Relaxed structures from a DFT study of interstitial H near the interface of SiO2 on Si(111)

They can include metastable forms and reference structures, such as a clean host or a free molecule. Learned potentials proposed many of the starting structures, and made any amorphous part.

A periodic cell (H7O85Si182, charge -1), relaxed in r2SCAN:
274
Lattice="11.5491 0 0 0 13.3358 0 -0.2515 0.7446 30.4363" pbc="T T T"
Si 7.604 0.198 0.637
Si 9.534 3.621 0.552
Si 11.43 0.282 0.684
Si 1.949 3.449 0.727
Si 0.025 6.895 0.723
Si 3.746 6.929 0.73
Si 1.846 10.273 0.705
Si 5.603 10.332 0.685
Si 9.582 10.259 0.661
Si 3.773 0.386 0.767
Si 5.666 3.596 0.803
Si 7.611 6.85 0.837
Si 7.586 9.164 1.34
Si 7.638 2.459 1.384
Si 11.451 2.506 1.432
Si 1.841 12.518 1.423
Si 1.89 5.713 1.48
Si 9.604 5.803 1.476
Si 11.485 9.133 1.475
Si 3.746 9.151 1.51
Si 5.666 12.522 1.498
Si 9.534 12.47 1.469
Si 5.653 5.813 1.57
Si 3.812 2.496 1.74
Si 7.612 9.155 3.744
Si 7.639 2.468 3.778
Si 11.466 2.491 3.812
Si 1.867 5.769 3.845
Si 9.581 5.798 3.833
Si 11.471 9.136 3.827
Si 1.841 12.495 3.801
Si 9.541 12.477 3.825
Si 5.679 5.817 3.903
Si 3.768 9.149 3.855
Si 5.685 12.496 3.853
Si 3.786 2.484 4.031
Si 9.548 1.366 4.607
Si 7.635 4.693 4.596
Si 11.483 4.691 4.647
Si 1.843 8.012 4.606
Si 9.528 8.037 4.589
Si 5.705 8.056 4.624
Si 3.753 11.38 4.628
Si 7.613 11.359 4.599
Si 11.471 11.367 4.6
Si 1.819 1.359 4.654
Si 5.736 1.364 4.671
Si 3.774 4.716 4.722
Si 1.828 1.357 7.014
Si 5.724 1.359 7.016
Si 9.549 1.366 6.972
Si 3.778 4.711 7.048
Si 7.637 4.701 6.959
Si 11.483 4.699 6.996
Si 1.849 8.022 6.961
Si 5.704 8.049 6.981
Si 9.539 8.033 6.963
Si 3.764 11.374 6.991
Si 7.625 11.358 6.965
Si 11.468 11.363 6.96
Si 7.638 0.236 7.776
Si 11.451 0.235 7.783
Si 3.773 0.26 7.788
Si 1.847 3.587 7.793
Si 5.722 3.591 7.77
Si 9.55 3.589 7.761
Si 3.774 6.94 7.781
Si 7.616 6.923 7.768
Si 11.472 6.929 7.762
Si 1.833 10.244 7.752
Si 5.696 10.267 7.773
Si 9.547 10.252 7.764
Si 1.855 3.6 10.138
Si 5.733 3.592 10.115
Si 9.557 3.594 10.113
Si -0.056 6.925 10.123
Si 3.76 6.918 10.129
Si 7.616 6.924 10.136
Si 1.83 10.236 10.109
Si 5.699 10.262 10.134
Si 9.555 10.258 10.132
Si 7.633 13.573 10.129
Si 11.449 13.568 10.14
Si 3.777 0.262 10.156
Si -0.074 2.467 10.878
Si 3.798 2.511 10.898
Si 7.648 2.461 10.9
Si 5.678 5.805 10.915
Si 9.561 5.83 10.883
Si 3.763 9.144 10.888
Si 7.63 9.155 10.92
Si 1.837 12.453 10.89
Si 5.705 12.478 10.939
Si 1.852 5.809 10.961
Si -0.089 9.133 10.95
Si 9.525 12.464 10.969
Si -0.049 2.426 13.211
Si 3.827 2.549 13.248
Si 7.681 2.471 13.249
Si 9.538 5.859 13.222
Si 3.75 9.14 13.232
Si 1.838 12.429 13.24
Si 1.73 5.749 13.329
Si 5.645 5.778 13.275
Si -0.086 9.132 13.331
Si 7.625 9.162 13.286
Si 5.703 12.489 13.307
Si 9.492 12.486 13.344
Si 1.917 1.35 13.844
Si 7.633 4.712 13.931
Si 5.683 8.028 13.946
Si 5.73 1.408 14.016
Si 1.862 7.99 14.041
Si 3.771 11.345 14.029
Si 9.589 1.396 14.126
Si 9.511 8.027 14.121
Si 11.425 11.37 14.065
Si 11.228 4.539 14.169
Si 3.709 4.744 14.171
Si 7.582 11.347 14.187
H 9.88 3.69 14.775
Si 1.933 1.361 16.132
Si 7.732 4.669 16.238
Si 5.697 8.045 16.265
Si 5.734 1.427 16.361
Si 1.9 8.051 16.399
Si 3.749 11.36 16.38
Si 11.385 11.369 16.426
Si 9.621 1.423 16.51
Si 0.033 4.746 16.464
Si 9.484 7.951 16.521
Si 3.8 4.735 16.621
Si 7.555 11.339 16.615
Si 3.812 13.605 17.03
Si 5.837 3.662 17.147
Si 1.778 10.283 17.097
Si 0.071 13.627 17.071
Si 1.855 3.465 17.183
Si 7.455 6.792 17.154
Si -0.019 6.97 17.192
Si 7.626 13.656 17.173
Si 9.652 3.697 17.25
Si 3.858 7.05 17.307
Si 5.563 10.16 17.276
Si 9.5 10.165 17.303
H 3.771 13.634 18.511
O 6.931 6.484 18.72
O 1.65 10.305 18.735
O 0.546 13.788 18.66
O 7.425 0.543 18.804
O 1.587 2.979 18.762
O 6.167 3.882 18.766
O 9.709 3.894 18.914
O 4.137 7.443 18.919
O 5.251 9.854 18.897
O 9.567 9.94 18.958
Si 0.163 6.856 19.514
Si 1.212 1.622 19.56
Si 6.576 5.183 19.649
H 1.203 5.87 19.893
Si 4.541 8.729 19.855
O 10.248 6.293 20.046
O 7.987 11.673 20.073
Si 9.522 4.837 20.222
O 0.595 8.308 20.166
Si 1.62 9.575 20.164
Si 8.036 13.281 20.154
O 2.533 1.052 20.301
Si 8.916 10.385 20.366
O 9.547 13.795 20.357
O 7.929 4.927 20.497
O 3.148 9.198 20.538
O 0.137 1.925 20.729
O 5.311 5.385 20.66
O 5.538 8.49 21.139
O 8.001 9.251 21.063
O 1.137 10.677 21.238
Si 10.645 0.914 21.441
O 10.063 10.748 21.427
O 7.207 13.77 21.42
O 4.775 1.394 21.55
O 10.155 4.197 21.551
Si 3.176 1.45 21.714
Si 6.714 9.172 22.042
Si -0.109 11.313 22.022
O -0.139 12.927 21.962
O 2.721 2.948 22.15
Si 5.189 5.524 22.264
Si 6.042 0.883 22.396
O 1.376 6.792 22.594
O 6.303 10.646 22.586
O 10.017 1.8 22.654
O 6.633 6.111 22.672
O 3.936 6.451 22.746
Si 10.441 3.361 22.883
O 2.675 13.765 22.878
H 0.59 7.205 22.955
O 5.117 4.116 23.062
O 0.432 3.432 23.281
O 5.58 13.004 23.331
O 6.627 2.027 23.361
Si 2 3.386 23.54
O 7.093 8.426 23.456
Si 2.556 6.339 23.608
O 0 10.854 23.558
Si 6.042 11.573 23.879
Si 7.015 6.908 24.006
Si 5.996 3.284 24.128
O 9.696 4.025 24.142
O 2.472 4.806 24.085
Si 2.283 0.707 24.431
O 8.416 6.347 24.629
O 2.361 2.297 24.681
O 0.758 13.608 24.687
O 7.214 4.081 24.798
O 4.825 11.048 24.799
O 7.343 11.739 24.845
O 2.301 10.878 24.942
H 9.865 13.072 24.858
O 5.785 6.626 25.049
O 2.385 7.159 25.006
Si 0.718 10.588 24.965
Si 8.636 4.781 25.063
O 5.031 2.839 25.345
O 0.579 9.025 25.298
O 3.31 13.244 25.389
Si 3.55 11.654 25.586
Si 11.106 13.062 25.627
Si 1.478 7.942 26.088
O 0.019 11.554 26.058
Si 7.545 11.974 26.437
O 9.073 4.672 26.618
Si 5.726 6.262 26.632
O 7.523 13.543 26.819
Si 5.08 3.24 26.911
O 8.948 11.297 26.886
O 10.922 13.977 26.935
O 5.787 4.697 27.021
O 0.355 7.127 26.953
O 7.04 7.015 27.153
O 2.48 8.602 27.181
O 3.764 11.417 27.176
O 4.358 6.791 27.275
O 6.371 11.253 27.252
O 3.618 3.303 27.568
O 5.904 2.114 27.714
O 8.469 2.423 27.797
O 10.921 3.161 27.791
O 10.638 9.37 27.788
Si 7.298 1.347 27.946
O 1.547 1.764 27.908
Si 9.406 3.721 27.886
Si -0.053 1.663 28.031
Si 3.763 8.082 28.022
O 4.911 9.213 28.034
Si 5.029 10.822 27.999
O 9.474 7.048 28.08
Si 10.915 7.782 28.067
Si 9.315 10.27 28.08
O 8.073 9.233 28.235
Si 7.974 7.621 28.286
Si 2.677 2.623 28.68
O 9.211 4.443 29.326
O 9.47 11.107 29.448
O 7.315 14.054 29.432
O 11.063 1.084 29.475
O 0.02 7.603 29.525
O 3.363 7.685 29.522
O 5.078 11.355 29.512
O 3.506 1.566 29.599
O 1.977 3.804 29.565
H 1.611 10.972 29.648
O 7.279 7.215 29.668
H 5.251 4.359 29.757

A periodic cell (H7O85Si182, charge -1), relaxed in r2SCAN:
274
Lattice="11.5491 0 0 0 13.3358 0 -0.2515 0.7446 30.4363" pbc="T T T"
Si 7.595 0.205 0.638
Si 9.52 3.628 0.554
Si 11.418 0.285 0.684
Si 1.93 3.455 0.727
Si 0.01 6.905 0.719
Si 3.731 6.939 0.729
Si 1.832 10.279 0.707
Si 5.59 10.336 0.697
Si 9.57 10.265 0.668
Si 3.759 0.391 0.768
Si 5.648 3.603 0.8
Si 7.596 6.857 0.831
Si 7.573 9.169 1.342
Si 7.621 2.467 1.38
Si 11.434 2.511 1.43
Si 1.829 12.524 1.423
Si 1.871 5.722 1.469
Si 9.589 5.811 1.466
Si 11.473 9.139 1.48
Si 3.73 9.158 1.515
Si 5.654 12.53 1.495
Si 9.522 12.476 1.472
Si 5.639 5.822 1.561
Si 3.795 2.503 1.736
Si 7.599 9.16 3.744
Si 7.623 2.474 3.773
Si 11.451 2.496 3.808
Si 1.848 5.78 3.829
Si 9.565 5.803 3.82
Si 11.458 9.143 3.831
Si 1.829 12.501 3.799
Si 5.671 12.503 3.848
Si 9.529 12.484 3.825
Si 5.668 5.829 3.892
Si 3.753 9.156 3.859
Si 3.77 2.492 4.026
Si 1.806 1.366 4.645
Si 9.534 1.373 4.599
Si 7.621 4.7 4.583
Si 11.469 4.699 4.631
Si 1.831 8.016 4.602
Si 9.516 8.038 4.578
Si 5.692 8.062 4.618
Si 3.742 11.387 4.624
Si 7.601 11.365 4.591
Si 11.46 11.374 4.598
Si 5.722 1.37 4.659
Si 3.756 4.73 4.693
Si 7.625 4.709 6.945
Si 9.536 8.034 6.948
Si 1.82 1.361 7.001
Si 5.712 1.365 7.001
Si 9.538 1.37 6.963
Si 3.761 4.722 7.011
Si 11.472 4.704 6.98
Si 1.842 8.026 6.957
Si 5.698 8.053 6.977
Si 3.756 11.379 6.988
Si 7.614 11.359 6.953
Si 11.46 11.369 6.956
Si 5.696 3.605 7.72
Si 9.541 3.596 7.737
Si 11.467 6.929 7.75
Si 1.826 10.247 7.741
Si 9.539 10.247 7.732
Si 7.627 0.236 7.756
Si 11.445 0.243 7.774
Si 3.765 0.266 7.776
Si 1.844 3.594 7.753
Si 3.77 6.94 7.768
Si 7.614 6.927 7.76
Si 5.689 10.27 7.764
Si 3.772 0.259 10.144
Si 1.865 3.605 10.097
Si 5.7 3.601 10.052
Si 9.553 3.598 10.085
Si -0.058 6.931 10.111
Si 3.783 6.928 10.119
Si 7.62 6.921 10.13
Si 1.828 10.235 10.097
Si 9.542 10.233 10.094
Si 5.702 10.265 10.122
Si 7.627 13.57 10.106
Si 11.446 13.574 10.133
Si -0.067 2.485 10.839
Si 7.613 2.478 10.805
Si 3.796 2.508 10.882
Si 1.868 5.812 10.907
Si 5.691 5.792 10.9
Si 9.566 5.821 10.869
Si 3.766 9.15 10.874
Si 7.627 9.149 10.909
Si 11.457 9.135 10.935
Si 9.525 12.445 10.916
Si 1.834 12.451 10.864
Si 5.705 12.479 10.918
Si 7.611 2.483 13.129
Si -0.027 2.497 13.166
Si 3.823 2.526 13.239
Si 9.594 5.817 13.22
Si 3.769 9.138 13.217
Si 1.836 12.427 13.211
Si 1.888 5.799 13.275
Si 5.701 5.777 13.268
Si -0.093 9.121 13.319
Si 7.644 9.155 13.279
Si 9.511 12.413 13.268
Si 5.715 12.474 13.289
Si 9.558 1.363 13.656
Si 1.894 1.343 13.839
Si 7.686 4.679 13.934
Si 5.703 8.025 13.945
Si 5.732 1.385 14.014
Si -0.047 4.69 14.03
Si 3.777 11.346 14.012
Si 1.872 8.019 14.054
Si 9.52 7.996 14.12
Si -0.102 11.359 14.07
Si 3.785 4.711 14.188
Si 7.591 11.341 14.193
H 9.579 1.459 15.378
Si 1.926 1.323 16.125
Si 7.735 4.621 16.255
Si 5.707 8.019 16.264
Si 5.745 1.408 16.363
Si 0.005 4.686 16.384
Si 1.892 8.023 16.417
Si 3.763 11.334 16.36
Si 11.382 11.341 16.43
Si 9.489 7.924 16.516
Si 3.803 4.716 16.643
Si 7.565 11.323 16.623
Si 9.636 1.373 17.013
Si 3.819 13.577 17.022
Si 7.468 6.764 17.15
Si 1.79 10.27 17.09
Si 1.845 3.426 17.153
Si 5.838 3.63 17.176
Si -0.032 6.912 17.192
Si 0.118 13.567 17.162
Si 9.654 3.697 17.339
Si 3.865 7.039 17.319
Si 5.576 10.139 17.272
Si 9.499 10.136 17.315
Si 7.571 13.613 17.294
H 3.775 13.618 18.503
O 1.566 2.951 18.731
O 6.943 6.458 18.715
O 1.696 10.344 18.727
O 0.72 13.669 18.71
O 6.206 3.858 18.788
O 9.789 4.083 18.941
O 4.143 7.438 18.929
O 5.272 9.839 18.895
O 7.226 13.777 18.912
O 9.55 9.892 18.966
Si 0.157 6.886 19.535
Si 1.262 1.597 19.568
Si 6.59 5.173 19.667
H 1.166 5.879 19.937
Si 4.554 8.727 19.861
O 10.234 6.42 20.138
O 0.626 8.347 20.125
O 8.009 11.635 20.12
Si 1.649 9.614 20.155
Si 7.989 13.238 20.214
O 2.599 1.116 20.327
Si 9.54 4.949 20.286
O 9.492 13.827 20.309
Si 8.928 10.337 20.387
O 7.941 4.951 20.535
O 3.168 9.217 20.539
O 0.126 1.904 20.676
O 5.317 5.37 20.666
O 5.542 8.486 21.149
O 8.006 9.22 21.099
O 1.161 10.715 21.227
Si 10.609 0.925 21.395
O 10.097 10.684 21.425
O 7.24 13.702 21.537
O 4.819 1.411 21.601
O 10.202 4.269 21.577
Si 3.219 1.485 21.754
O 11.348 12.929 21.929
Si -0.103 11.318 22.012
Si 6.709 9.167 22.067
O 2.754 2.978 22.192
Si 5.191 5.512 22.273
Si 6.056 0.865 22.47
O 9.987 1.834 22.594
O 1.368 6.794 22.595
O 6.295 10.646 22.598
O 6.625 6.126 22.675
O 3.923 6.423 22.745
Si 10.446 3.374 22.884
O 2.684 13.788 22.891
H 0.585 7.211 22.963
O 5.145 4.103 23.069
O 0.437 3.38 23.287
O 6.645 2.008 23.43
O 5.544 12.992 23.382
O 7.071 8.431 23.488
O 0.019 10.878 23.549
Si 2.002 3.386 23.574
Si 2.545 6.34 23.615
Si 6.029 11.557 23.904
Si 7.005 6.906 24.021
O 9.7 4.027 24.146
O 2.439 4.816 24.119
Si 6.007 3.285 24.159
Si 2.286 0.71 24.448
O 8.416 6.351 24.627
O 2.367 2.298 24.713
O 0.758 13.611 24.683
O 7.223 4.088 24.821
O 4.818 11.02 24.824
H 9.864 13.086 24.845
O 7.338 11.732 24.857
O 2.382 7.179 25
Si 0.715 10.596 24.965
O 2.297 10.879 24.953
Si 8.645 4.789 25.072
O 5.773 6.604 25.054
O 0.567 9.033 25.288
O 5.023 2.862 25.366
O 3.311 13.238 25.398
Si 3.546 11.647 25.604
Si 11.1 13.071 25.623
Si 1.471 7.956 26.086
O 0.008 11.562 26.052
Si 7.538 11.987 26.448
O 9.09 4.69 26.621
Si 5.718 6.265 26.644
O 7.509 13.559 26.812
Si 5.072 3.253 26.935
O 0.347 7.141 26.948
O 8.945 11.32 26.895
O 10.914 13.987 26.928
O 5.788 4.705 27.049
O 7.031 7.034 27.143
O 2.475 8.617 27.173
O 3.754 11.421 27.192
O 4.347 6.798 27.276
O 6.363 11.272 27.265
O 3.606 3.318 27.579
O 5.89 2.118 27.73
O 8.453 2.44 27.779
O 10.913 3.164 27.799
O 10.63 9.384 27.777
Si 7.291 1.358 27.947
O 1.539 1.767 27.901
Si 9.402 3.729 27.89
Si -0.06 1.666 28.033
Si 3.755 8.093 28.02
O 4.91 9.217 28.026
Si 5.024 10.827 28.011
O 9.464 7.063 28.072
Si 10.905 7.796 28.062
Si 9.31 10.284 28.082
O 8.066 9.248 28.225
Si 7.965 7.637 28.28
Si 2.661 2.629 28.684
O 9.197 4.45 29.326
O 7.323 0.726 29.429
O 11.056 1.079 29.472
O 0.008 7.622 29.519
O 3.349 7.704 29.519
O 9.465 11.111 29.454
O 5.067 11.353 29.522
O 3.491 1.57 29.598
O 1.953 3.806 29.564
H 1.595 10.976 29.649
O 7.265 7.231 29.658
H 5.23 4.365 29.755

A periodic cell (H7O85Si182, charge +1), relaxed in r2SCAN:
274
Lattice="11.5491 0 0 0 13.3358 0 -0.2515 0.7446 30.4363" pbc="T T T"
Si 7.613 0.206 0.638
Si 9.536 3.631 0.552
Si 11.435 0.287 0.68
Si 1.952 3.456 0.727
Si 0.028 6.905 0.725
Si 3.749 6.936 0.73
Si 1.85 10.28 0.705
Si 5.606 10.341 0.682
Si 9.585 10.267 0.661
Si 3.779 0.393 0.767
Si 5.669 3.604 0.804
Si 7.611 6.857 0.834
Si 7.588 9.172 1.334
Si 7.641 2.468 1.381
Si 11.454 2.512 1.425
Si 1.846 12.524 1.419
Si 1.892 5.721 1.475
Si 9.605 5.814 1.473
Si 11.489 9.142 1.475
Si 3.75 9.159 1.506
Si 5.672 12.531 1.493
Si 9.54 12.477 1.469
Si 5.655 5.82 1.569
Si 3.816 2.504 1.739
Si 7.613 9.163 3.738
Si 7.641 2.477 3.773
Si 11.468 2.498 3.804
Si 1.867 5.779 3.837
Si 9.581 5.809 3.828
Si 11.474 9.147 3.826
Si 1.845 12.502 3.796
Si 5.688 12.504 3.848
Si 9.545 12.484 3.822
Si 5.68 5.825 3.901
Si 3.77 9.157 3.851
Si 3.788 2.492 4.029
Si 1.82 1.367 4.645
Si 9.55 1.374 4.598
Si 7.636 4.702 4.588
Si 11.483 4.699 4.634
Si 1.845 8.021 4.598
Si 9.53 8.048 4.583
Si 5.707 8.064 4.617
Si 3.757 11.388 4.62
Si 7.616 11.367 4.59
Si 11.474 11.377 4.597
Si 5.739 1.371 4.663
Si 3.771 4.724 4.712
Si 1.83 1.363 7.004
Si 5.724 1.366 7.008
Si 9.551 1.373 6.962
Si 3.769 4.722 7.039
Si 7.636 4.713 6.95
Si 11.482 4.709 6.983
Si 1.85 8.033 6.953
Si 9.541 8.046 6.957
Si 5.708 8.058 6.975
Si 3.766 11.381 6.983
Si 7.627 11.362 6.954
Si 11.471 11.374 6.957
Si 5.715 3.604 7.743
Si 9.55 3.597 7.741
Si 11.473 6.938 7.749
Si 1.835 10.253 7.743
Si 7.64 0.241 7.76
Si 11.453 0.248 7.776
Si 3.774 0.267 7.778
Si 1.84 3.591 7.781
Si 3.776 6.95 7.768
Si 7.62 6.934 7.762
Si 5.698 10.275 7.764
Si 9.55 10.264 7.759
Si 3.775 0.266 10.146
Si 1.845 3.6 10.129
Si 5.702 3.616 10.087
Si 9.563 3.618 10.092
Si -0.06 6.941 10.111
Si 3.775 6.94 10.115
Si 7.62 6.942 10.131
Si 1.831 10.243 10.099
Si 5.702 10.268 10.123
Si 9.555 10.264 10.13
Si 7.627 13.559 10.114
Si 11.458 13.578 10.136
Si 7.639 2.469 10.804
Si 3.788 2.513 10.89
Si 11.456 2.474 10.881
Si 1.859 5.82 10.916
Si 5.686 5.822 10.912
Si 9.561 5.841 10.88
Si -0.087 9.144 10.949
Si 3.764 9.16 10.883
Si 7.63 9.169 10.923
Si 1.839 12.456 10.885
Si 5.699 12.48 10.932
Si 9.534 12.478 10.957
Si 7.339 2.651 13.096
Si -0.032 2.513 13.224
Si 3.784 2.561 13.239
Si 9.586 5.843 13.224
Si 3.754 9.165 13.224
Si 1.836 12.439 13.23
Si 1.872 5.821 13.279
Si 5.647 5.843 13.273
Si -0.093 9.117 13.33
Si 7.639 9.17 13.287
Si 9.514 12.421 13.334
Si 5.71 12.474 13.297
Si 1.892 1.356 13.869
H 8.549 2.007 13.921
Si 5.636 1.379 14.049
Si 7.632 4.79 13.958
Si 5.683 8.076 13.974
Si 3.767 11.36 14.045
Si -0.062 4.717 14.051
Si 1.87 8.034 14.074
Si 9.511 8.015 14.148
Si -0.094 11.348 14.095
Si 3.757 4.738 14.208
Si 7.583 11.35 14.225
Si 9.875 1.21 14.274
Si 1.95 1.337 16.155
Si 7.703 4.641 16.268
Si 5.7 8.033 16.291
Si 5.734 1.414 16.39
Si 0 4.717 16.396
Si 1.894 8.028 16.429
Si 3.751 11.336 16.393
Si 9.487 7.934 16.544
Si 11.39 11.34 16.455
Si 9.661 1.375 16.629
Si 3.779 4.732 16.658
Si 7.558 11.317 16.651
Si 1.784 10.262 17.126
Si 0.127 13.58 17.138
Si 3.821 13.574 17.057
Si 1.826 3.444 17.176
Si 5.807 3.64 17.183
Si 7.461 6.78 17.18
Si -0.028 6.929 17.2
Si 7.619 13.628 17.203
Si 9.642 3.682 17.263
Si 3.86 7.047 17.341
Si 5.561 10.144 17.309
Si 9.503 10.144 17.339
H 3.773 13.622 18.537
O 1.526 2.986 18.745
O 6.927 6.458 18.729
O 0.62 13.747 18.704
O 7.42 0.55 18.819
O 6.165 3.866 18.783
O 1.667 10.309 18.755
O 9.737 3.923 18.896
O 4.14 7.438 18.94
O 5.236 9.849 18.918
O 9.574 9.92 18.981
Si 0.165 6.834 19.535
Si 1.232 1.63 19.591
Si 6.572 5.167 19.679
H 1.198 5.843 19.915
Si 4.537 8.723 19.892
O 8.001 11.675 20.049
O 10.239 6.299 20.051
O 0.596 8.299 20.135
Si 9.532 4.837 20.238
Si 1.616 9.57 20.186
Si 8.044 13.281 20.174
O 2.586 1.122 20.297
O 9.555 13.806 20.347
Si 8.912 10.383 20.387
O 7.939 4.898 20.496
O 3.139 9.185 20.559
O 0.142 1.918 20.736
O 5.312 5.372 20.68
O 7.987 9.252 21.063
O 5.538 8.489 21.16
O 1.117 10.664 21.25
O 10.052 10.75 21.447
O 7.22 13.762 21.438
Si 10.645 0.912 21.454
O 10.184 4.184 21.539
O 4.807 1.423 21.566
Si 3.21 1.492 21.734
Si -0.118 11.311 22.048
O -0.142 12.923 21.962
Si 6.714 9.179 22.067
O 2.745 2.986 22.164
Si 5.193 5.524 22.292
Si 6.061 0.892 22.422
O 1.376 6.819 22.603
O 6.308 10.658 22.59
O 10.01 1.804 22.654
O 6.639 6.127 22.672
O 3.933 6.45 22.751
Si 10.452 3.361 22.893
O 2.683 13.794 22.871
H 0.596 7.223 22.989
O 5.135 4.118 23.087
O 0.443 3.412 23.279
O 5.581 13.011 23.339
O 6.656 2.034 23.378
O 7.098 8.435 23.472
Si 2.01 3.399 23.558
Si 2.555 6.355 23.621
O -0.007 10.857 23.577
Si 6.045 11.58 23.891
Si 7.022 6.913 24.017
O 9.707 4.05 24.131
O 2.457 4.826 24.104
Si 6.019 3.286 24.152
Si 2.291 0.717 24.433
O 8.427 6.359 24.632
O 2.378 2.307 24.69
O 0.764 13.618 24.678
O 7.235 4.089 24.814
O 4.827 11.047 24.801
O 2.303 10.883 24.942
O 7.348 11.748 24.851
H 9.874 13.078 24.856
O 2.39 7.181 25.012
Si 0.721 10.596 24.985
Si 8.653 4.796 25.072
O 5.789 6.621 25.051
O 0.576 9.034 25.315
O 5.053 2.834 25.363
O 3.318 13.247 25.382
Si 3.552 11.657 25.589
Si 11.114 13.077 25.628
Si 1.481 7.953 26.102
O 0.031 11.574 26.071
Si 7.551 11.985 26.444
O 9.101 4.686 26.62
Si 5.731 6.269 26.638
O 7.527 13.555 26.823
O 10.927 0.667 26.928
Si 5.093 3.247 26.927
O 8.953 11.307 26.892
O 5.797 4.706 27.033
O 0.36 7.132 26.963
O 7.044 7.031 27.151
O 2.483 8.614 27.193
O 3.765 11.423 27.178
O 4.363 6.802 27.277
O 6.375 11.264 27.257
O 3.627 3.314 27.575
O 5.913 2.126 27.74
O 8.48 2.436 27.794
O 10.934 3.176 27.815
O 10.641 9.379 27.794
Si 7.311 1.358 27.95
O 1.556 1.769 27.914
Si 9.419 3.732 27.891
Si -0.045 1.674 28.034
Si 3.769 8.091 28.026
O 4.915 9.223 28.048
Si 5.032 10.832 28.001
O 9.476 7.056 28.091
Si 10.916 7.79 28.071
Si 9.32 10.28 28.083
O 8.077 9.245 28.25
Si 7.976 7.632 28.288
Si 2.684 2.632 28.681
O 9.21 4.454 29.331
O 7.339 0.727 29.437
O 11.07 1.082 29.475
O 0.022 7.614 29.532
O 3.37 7.687 29.527
O 9.478 11.117 29.454
O 5.08 11.37 29.515
O 3.513 1.577 29.605
O 1.984 3.812 29.57
H 1.613 10.978 29.649
O 7.276 7.221 29.67
H 5.251 4.368 29.76
